r2SCAN+rVV10 predicts that Y6GeSb3Se2 (C2/m) has a colour CIELAB (L*) of 66, a colour CIELAB (a*) of 1, a colour CIELAB (b*) of 2 and a colour CIELAB (C*) of 2.

DFT-r2SCAN predicts that Cs2PdC2O6 (C2/m) has a volume of 17.7 Å³ per atom.